First-principles data

* amorphous ternary oxide containing indium and gallium in a mole ratio of 2 to 1, O atom (bonded to 2 In and 2 Ga; 3.94 Å from the defect) at interstitial H (charge +1; as a hydroxyl; nearest metals In at 2.3 Å, Ga at 2.4 Å, Ga at 2.7 Å, In at 3.0 Å and In at 3.2 Å): HSE06 on r²SCAN geometries (remark: such values missed their lab check; a learned potential made the glass) ¹⁷O quadrupolar coupling constant C_Q 4.63 MHz